Computed values

Calculations on atomic hydrogen adsorbed on iridium (211) with CO preadsorbed at 9.1 per nm² (in-plane cell area 1.09 nm²) with RPBE//rev-vdW-DF2 (remark: the same calculation in rev-vdW-DF2 missed its lab check on clean surfaces) yield a formation energy relative to H2(g) of -0.27 eV and an adsorption energy difference from the bare surface (positive if weaker) of 0.38 eV.
With r2SCAN, we obtain for C_i near the a-Al2O3/a-InGaZn4O7 interface (2.0 Å into the amorphous Al2O3 from interface 2, bonded to 1 Al + 2 O at charge +2, bonded to 2 Al + 1 O at charge 0, Fermi level at the VBM of amorphous InGaZn4O7, against graphite) (remark: one site in one model; not converged with the cell's size; not checked against measurements) a formation energy of the +1 charge state of 3.69 eV.
With rev-vdW-DF2, we obtain for SiH(ads) on Pt(111) (remark: this method missed its lab check) an energy of formation from SiH4(g) and H2(g) of -2.29 eV.
Calculations on SiH3SiH2 on Si-terminated NbSi2(10-12) with a preadsorbed N(CH3)2 density of 3.9 × 10¹⁴ cm⁻² (in-plane cell area 1.53 nm²) with rev-vdW-DF2 (remark: this method missed its lab check on clean surfaces; the surface itself rearranges; the layer rearranges into a higher form than its reference, and a lower one may exist; an adsorbed state may be short-lived) yield an energy of formation from SiH4(g) and H2(g) of -0.80 eV and an adsorption energy difference from the bare surface (positive if weaker) of 0.64 eV.
Calculations on an interstitial O atom close to the interface between SiO2 and 4H-SiC(11-20) (depth 1.0 Å in amorphous SiO2 measured from interface 2, bonds to 2 Si in the +2 charge state and to 2 Si in the -2 state, Fermi energy at the VBM of 4H-SiC, referenced to molecular O2) with HSE06 (remark: one site in one model; includes a wider rearrangement of the stack; the defect moves or rebonds away from this site; its depth differs with its charge; not checked against measurements) yield a formation energy of the +2 charge state of -4.86 eV and a formation energy of the +1 charge state of -2.92 eV.
With rev-vdW-DF2, we obtain for NH2N(ads) on Rh(100) (remark: this method missed its lab check) an energy of formation from NH3(g) and H2(g) of 0.87 eV.
Calculations on Ni(CH3N(CH3)CH2CHN(CH3)CH3)Cl2 adsorbed on Ni/Si-terminated NiSi(010) (axes b < a < c) with rev-vdW-DF2 (remark: this method missed its lab check; some starts fell apart, so it may be short-lived) yield an energy of formation from Ni(s), CH4(g), NH3(g), HCl(g) and H2(g) of 2.45 eV.
Calculations on N_i near the a-Al2O3/a-InGaZnO4 interface (1.1 Å into the amorphous InGaZnO4 from interface 1, bonded to 1 Ga + 2 O at charge +3, bonded to 1 Al + 1 Ga + 1 O + 1 Zn at charge -1, Fermi level at the VBM of amorphous InGaZnO4, against N2 molecules) with HISS (remark: one site in one model; not converged with the cell's size; not checked against measurements) yield a formation energy of the +3 charge state of -5.13 eV.
Calculations on CH3CH2CH2C on the (101) face of Al/Cu-terminated θ-CuAl2 with r2SCAN+rVV10//rev-vdW-DF2 (remark: the same calculation in rev-vdW-DF2 missed its lab check) yield an energy of formation from CH4(g) and H2(g) of 3.85 eV.
With r2SCAN, we obtain for interstitial H near the interface of amorphous HfO2 on amorphous In2O3 (3.4 Å into the amorphous HfO2 from interface 1, bonded to 1 O at charge +1, bonded to 2 Hf at charge -1, Fermi level at the VBM of amorphous In2O3, against H2 molecules) (remark: one site in one model; not checked against measurements) a formation energy of the 0 charge state of 2.38 eV.
With RPBE//rev-vdW-DF2, we obtain for Mo(N(CH3)2)3 adsorbed on Mo(321) precovered with 13.2 O per nm² (1.67 nm² cell) (remark: the same calculation in rev-vdW-DF2 missed its lab check on clean surfaces; the layer has a lower arrangement that the search missed) a reaction energy to form it from solid molybdenum and gaseous CH4, NH3 and H2 of 6.75 eV.
With r2SCAN+rVV10//rev-vdW-DF2, we obtain for Zr(CH3)CpCl2 adsorbed on Al-terminated D023-ZrAl3(110) (remark: the same calculation in rev-vdW-DF2 missed its lab check) a reaction energy to form it from solid zirconium and gaseous CH4, HCl and H2 of 1.18 eV.